First-principles data

| compound | space group | system | functional | remark | result |
|---|---|---|---|---|---|
| tetragonal InBi (indium monobismuthide) | P4/nmm, tetragonal | - | PBE | - | DOS near E$_{F}$ (about ±0.2 eV) 0.280 states/eV per atom |
| orthorhombic PtCo$_{2}$Al$_{6}$ | Immm, orthorhombic | - | r²SCAN | - | DOS near E$_{F}$ (about ±0.2 eV) 0.574 states/eV per atom |
| trigonal Cu$_{2}$AsCl | P3m1, trigonal | - | PBE+D3(BJ) | - | DOS near E$_{F}$ (about ±0.2 eV) 0.267 states/eV per atom; mean magnitude of the group velocity on the Fermi surface 6.057 10⁵ m/s |
| rhombohedral LiDyPCl | R3m, rhombohedral | - | PBE+D3(BJ) | - | DOS near E$_{F}$ (about ±0.2 eV) 1.214 states/eV per atom; mean magnitude of the group velocity on the Fermi surface 0.614 10⁵ m/s; electron spin polarization in an energy window around E$_{F}$ -98.87 %; maximum local spin moment 4.713 Bohr magnetons |
| tetragonal AlGa | P4/mmm, tetragonal | P = 4 GPa | LDA | doubtful | DOS near E$_{F}$ (about ±0.2 eV) 0.352 states/eV per atom |
| cubic perovskite SrNbO$_{3}$ | Pm$\bar{3}$m, cubic | - | TPSS | - | DOS near E$_{F}$ (about ±0.2 eV) 0.234 states/eV per atom |
| monoclinic TaNb$_{3}$As$_{2}$P$_{2}$ | Cm, monoclinic | - | TPSS | - | DOS near E$_{F}$ (about ±0.2 eV) 0.167 states/eV per atom |
| orthorhombic VCoAg | Imm2, orthorhombic | under biaxial strain of -1.5% in the (001) plane | PBE | doubtful | DOS near E$_{F}$ (about ±0.2 eV) 1.148 states/eV per atom; mean magnitude of the group velocity on the Fermi surface 1.701 10⁵ m/s; strain energy per atom 3.751 meV per atom; average in-plane normal stress (+ tensile, − compressive) -2.216 GPa |
| Heusler Ni$_{2}$MnSn | - | - | r²SCAN | - | DOS near E$_{F}$ (about ±0.2 eV) 0.520 states/eV per atom; mean magnitude of the group velocity on the Fermi surface 5.694 10⁵ m/s; electron spin polarization in an energy window around E$_{F}$ -25.02 %; maximum local spin moment 3.888 Bohr magnetons |
| NiPS4 | - | sheet | r²SCAN+rVV10 | - | DOS near E$_{F}$ (about ±0.2 eV) 0.541 states/eV per atom |
| B1 niobium(IV) carbide | - | under biaxial strain of +1.5% in the (001) plane | PBEsol | - | DOS near E$_{F}$ (about ±0.2 eV) 0.381 states/eV per atom; mean magnitude of the group velocity on the Fermi surface 7.875 10⁵ m/s |
| tetragonal InScPI | P4mm, tetragonal | - | rev-vdW-DF2 | doubtful | DOS near E$_{F}$ (about ±0.2 eV) 0.099 states/eV per atom |
| monoclinic Sn$_{2}$Si$_{3}$ | Cm, monoclinic | under biaxial strain of +2% in the (001) plane | PBEsol | - | DOS near E$_{F}$ (about ±0.2 eV) 0.065 states/eV per atom; strain energy per atom 7.460 meV per atom; average in-plane normal stress (+ tensile, − compressive) 2.347 GPa |
| cubic SrVO$_{3}$ | - | under biaxial strain of -1.5% in the (110) plane | PW91 | - | DOS near E$_{F}$ (about ±0.2 eV) 0.330 states/eV per atom |
| FeCo2Sn3 | Cmmm | -0.5% uniaxial strain along [100] | PBE | - | DOS near E$_{F}$ (about ±0.2 eV) 0.981 states/eV per atom; electron spin polarization in an energy window around E$_{F}$ -58.74 %; maximum local spin moment 1.434 Bohr magnetons |
| In2TeP | R-3m | - | LAK | - | DOS near E$_{F}$ (about ±0.2 eV) 0.203 states/eV per atom; mean magnitude of the group velocity on the Fermi surface 11.72 10⁵ m/s |
| tetragonal LaMnPS | P4/nmm, tetragonal | P = 4 GPa | PW91 | - | DOS near E$_{F}$ (about ±0.2 eV) 0.451 states/eV per atom; electron spin polarization in an energy window around E$_{F}$ -2.04 %; maximum local spin moment 1.712 Bohr magnetons |
| rhombohedral Hf$_{3}$ZrCN$_{3}$ | R3m, rhombohedral | -1% [0001] uniaxial strain | PBE | - | DOS near E$_{F}$ (about ±0.2 eV) 0.290 states/eV per atom; strain energy per atom 1.462 meV per atom; σ$_{uniaxial}$ (tensile > 0) -3.680 GPa |
| tetragonal TiMoN$_{2}$ | P4/mmm, tetragonal | - | r²SCAN | - | DOS near E$_{F}$ (about ±0.2 eV) 0.551 states/eV per atom; mean magnitude of the group velocity on the Fermi surface 5.554 10⁵ m/s |
| monoclinic Fe$_{2}$CoNiB$_{4}$ | Pm, monoclinic | - | AM05 | - | DOS near E$_{F}$ (about ±0.2 eV) 0.551 states/eV per atom; electron spin polarization in an energy window around E$_{F}$ -60.99 %; maximum local spin moment 0.678 Bohr magnetons |
| trigonal HfTa$_{3}$C$_{2}$N$_{2}$ | P3m1, trigonal | - | PBE | - | DOS near E$_{F}$ (about ±0.2 eV) 0.442 states/eV per atom |
| InGa4AsSb4 | R3m | - | optB88-vdW | - | DOS near E$_{F}$ (about ±0.2 eV) 0.050 states/eV per atom |
| trigonal Ti$_{3}$CN$_{2}$ | P$\bar{3}$m1, trigonal | under biaxial strain of +0.8% in the (0001) plane | PBE | - | DOS near E$_{F}$ (about ±0.2 eV) 0.398 states/eV per atom; strain energy per atom 2.041 meV per atom; average in-plane normal stress (+ tensile, − compressive) 4.394 GPa |
| Ni2In-type Mg2Sn | P63/mmc | - | revPBE | doubtful | DOS near E$_{F}$ (about ±0.2 eV) 0.346 states/eV per atom |